DFT results

| Crystal | Symmetry | System | Method | Work function [eV] | expt. |
|---|---|---|---|---|---|
| rhombohedral Fe2O3 | No. 167 | (0001) slab, slab thickness = 8.9 Å | PBE | 3.85 | work function 5.4 eV (α, single crystal, (0001) face, polished and annealed) |
| tetragonal In2Ni | No. 140 | (1 0 1) slab, slab thickness = 4.2 Å | PBE | 4.09 | - |